First-principles data

[r²SCAN+rVV10] low-k organosilicate glass (SiCOH) with a 1:3 CH3:Si ratio (Si30C10O55H30 supercell), reaction Si-CH3 + NH3 → Si-NH2 + CH4 of one molecule with one Si-CH3 bond, representative scissile bond of 1.83 Å, attacked Si center bearing 3 O and 1 C, departing C bearing 3 H and 1 Si, angled 110°, 111° and 111° from that bond (remark: the glass is a bond-switching model): zero-point contribution to the precursor-state energy (referenced to the gas-phase molecule and pristine glass) = 0.04 eV, zero-point energy correction to the transition-state energy relative to the free gas and the empty glass = -0.05 eV, zero-point contribution to the reaction energy (referenced to the isolated molecule and the empty glass, by-product in the gas phase) = -0.02 eV
[r²SCAN+rVV10] TiO2 in its rutile form, epitaxial (101) film, +0.5% in-plane biaxial strain, P1 symmetry (remark: not checked against measurements; its symmetry isn't settled): fractional contribution of oxygen to the valence band edge = 0.96, Ti contribution to the conduction band minimum = 0.97
[HSE06 on r²SCAN geometries] amorphous indium gallium zinc oxide with an atomic ratio of In:Ga:Zn = 1:2:1, Ga atom (bonded to 4 O; 3.64 Å from the defect) at interstitial H (charge +1; as a hydroxyl; nearest metals In at 2.7 Å, Ga at 2.9 Å, In at 2.9 Å, Ga at 3.2 Å and Ga at 3.3 Å) (remark: such values missed their lab check; a learned potential made the glass; includes a lasting rearrangement of the glass): ⁷¹Ga quadrupolar coupling constant C_Q = -21.4 MHz
[HSE06 ΔSCF on r²SCAN+rVV10 geometries] gaseous (tert-butylimido)tris(ethylmethylamido)tantalum (Ta(NtBu)(NEtMe)3), C atom (bonded to 3 H and C; C-C 1.52 Å; one of 3 alike), isolated gas-phase molecule (remark: its lab check passed, but lacked some of these elements): EB(C 1s) (E_vac = 0, calibrated to one experimental line) = 290.08 eV, EB(C 1s) − EB(C 1s of C bonded to 4 H in gas-phase CH4) = -0.76 eV